Computed values

With HISS, we obtain for an O vacancy with added N near the interface of amorphous La2O3 on amorphous SiO2 (0.5 Å into the amorphous La2O3 from interface 1) (remark: one site in one model; a metastable level in HSE06; the same calculation in HSE06 missed its lab check) a (+1/0) charge transition level above the VBM of amorphous La2O3 of 2.69 eV and a (0/-1) charge transition level above the VBM of amorphous La2O3 of 2.26 eV.
With DFT-HSE06, we obtain for oxygen vacancy with 2 incorporated hydrogen atoms near the interface of amorphous La2O3 on amorphous HfO2 (0.5 Å into the amorphous HfO2 from interface 1) (remark: one site in one model; a metastable level; the glass itself may hold the carrier; includes a wider rearrangement of the stack; its depth differs with its charge; this method missed its lab check) a (+2/+1) charge transition level above the VBM of amorphous La2O3 of 4.19 eV.